{"compound": "O33 Ta28", "space_group": "No. 123", "method": "r²SCAN", "density [g/cm³]": 11.09, "energy above competing phases [meV/atom]": 95, "cohesive energy [eV/atom]": 7.46, "states at Fermi level [per eV per atom]": 0.22}
{"compound": "N2 Pt1 Re1", "space_group": "No. 194", "method": "PBEsol", "net magnetic moment [μB/atom]": 0.0}
{"compound": "O11 Ti5 Tl2", "space_group": "No. 11", "method": "r²SCAN+U+rVV10", "shear modulus [GPa]": 21, "Young's modulus [GPa]": 55}
{"compound": "zincblende silver(I) chloride", "experiment": "AgCl (Fm-3m): cohesive energy = 533.3 kJ/mol (enthalpy of atomisation at 298 K); AgCl (cerargyrite, Fm-3m): density = 5.55 g/cm³ (298 K)", "method": "r²SCAN+rVV10", "density [g/cm³]": 4.55, "energy above competing phases [meV/atom]": 93, "cohesive energy [eV/atom]": 2.82}
{"compound": "Co1 Mg1 Si1", "space_group": "No. 62", "method": "r²SCAN", "net magnetic moment [μB/atom]": 0.0}
{"compound": "Be1 Li1 Sb1", "space_group": "No. 186", "system": "H interstitial", "method": "r²SCAN, against HSE06's band edges", "defect's donor level, below the conduction-band bottom [eV]": 1.21, "defect's acceptor level, above the valence-band top [eV]": 0.12, "defect's deepest level, from the nearer band edge [eV]": 0.12, "formation energy of interstitial H⁺ at the valence-band top [eV]": 1.88}
{"compound": "Ba3 Ca1 Pt8 U4", "space_group": "No. 35", "method": "r²SCAN", "volume [Å³/atom]": 26}
{"compound": "Gd3 In1 S6", "space_group": "No. 58", "method": "r²SCAN", "largest atomic moment [μB]": 6.99, "magnetisation [T]": 0.00, "lead of parallel spins over the best other order [meV per magnetic atom]": -2}
{"compound": "NbOsIrZn", "space_group": "F-43m", "method": "r²SCAN", "volume [Å³/atom]": 15}
{"compound": "(31-2)-oriented Cu3 Ge2 Nb2 O12 surface", "space_group": "No. 12", "method": "r²SCAN+U", "remark": "may be polar", "surface energy [J/m2]": 1.2}
{"compound": "Gd2Hf2O7", "space_group": "Fd-3m", "method": "r²SCAN", "formation energy [eV/atom]": -3.8}
{"compound": "Ba2 O7 Ra2", "space_group": "No. 129", "method": "HSE06", "net magnetic moment [μB/atom]": 0.0}
{"compound": "weberite-type Gd3NbO7", "space_group": "No. 63", "method": "HSE06", "computed band gap [eV]": 4.3}
{"compound": "Al1 Ba1 La1 O6 Ti1", "space_group": "No. 100", "method": "PBEsol", "bulk modulus [GPa]": 187}
{"compound": "MnFeOs3", "space_group": "Cmcm", "method": "r²SCAN", "volume [Å³/atom]": 13}
{"compound": "(110)-oriented Fe3 Zn1 surface", "space_group": "No. 225", "system": "slab: large", "method": "RPBE", "adsorption energy of H by RPBE [eV]": -0.64, "adsorption energy of N by RPBE [eV]": -0.96, "adsorption energy of H less that of N by RPBE [eV]": 0.33}
{"compound": "BaTbMgFeO5", "space_group": "P4mm", "method": "HSE06", "remark": "4f levels left out", "computed least direct gap [eV]": 3.81}
{"compound": "Au3 C4 Zr6", "space_group": "No. 194", "method": "r²SCAN", "remark": "the magnetic order is undecided", "net magnetic moment [μB/atom]": 0.1}
{"compound": "Pa3Co20B6", "space_group": "Fm-3m", "method": "r²SCAN", "largest atomic moment [μB]": 1.36, "magnetisation [T]": 0.66, "size of the spin polarisation at Fermi level [%]": 75}
{"compound": "Ti3C", "space_group": "P-3m1", "method": "PBEsol", "shear modulus [GPa]": 58, "Young's modulus [GPa]": 153}
{"compound": "Br6 Rb2 Ru1", "space_group": "No. 225", "method": "r²SCAN+rVV10", "density [g/cm³]": 4.52, "energy above competing phases [meV/atom]": -56, "cohesive energy [eV/atom]": 3.08}
{"compound": "cubic copper oxyselenite", "method": "a learned potential, on slabs that it relaxed and DFT didn't", "mean surface energy of the equilibrium shape, from slabs that a learned potential relaxed and DFT didn't [J/m²]": 0.82, "share of the equilibrium shape on its main form of face, from slabs that a learned potential relaxed and DFT didn't [%]": 42, "flatness of the equilibrium shape, from slabs that a learned potential relaxed and DFT didn't": 1, "elongation of the equilibrium shape, from slabs that a learned potential relaxed and DFT didn't": 1, "sphericity of the equilibrium shape, from slabs that a learned potential relaxed and DFT didn't": 0.95}
{"compound": "(111)-oriented A15 Nb3In surface", "method": "r²SCAN", "work function [eV]": 3.9}
{"compound": "(311)-oriented Al1 Pt1 Si1 surface", "space_group": "No. 64", "method": "r²SCAN", "surface energy [J/m2]": 1.4}
{"compound": "W24N47Cl", "space_group": "C2", "method": "r²SCANh", "computed band gap [eV]": 0.9}
{"compound": "As1 Li1 Pt1 S2", "space_group": "No. 4", "method": "rev-vdW-DF2", "volume [Å³/atom]": 21}
{"compound": "(210)-oriented Al1 Li1 Pt2 surface", "space_group": "No. 225", "method": "r²SCAN+rVV10", "work function [eV]": 4.2}
{"compound": "B2 Ta2 Tc1", "space_group": "No. 65", "method": "r²SCAN", "net magnetic moment [μB/atom]": 0.0}
{"compound": "As2 S1 Se1 Si4 Zr4", "space_group": "No. 99", "method": "r²SCAN", "formation energy [eV/atom]": -1.1}
{"compound": "Cu2 Ge1 Se4 Sr1", "space_group": "No. 152", "method": "HSE06", "computed band gap [eV]": 1.6}
{"compound": "Hf1 Se1 Te1", "space_group": "No. 12", "method": "r²SCAN+rVV10", "density [g/cm³]": 7.53, "cohesive energy [eV/atom]": 5.22}
{"compound": "Hg5 Os3 Re2 Ti6", "space_group": "No. 47", "method": "r²SCAN+rVV10", "formation energy [eV/atom]": -0.4}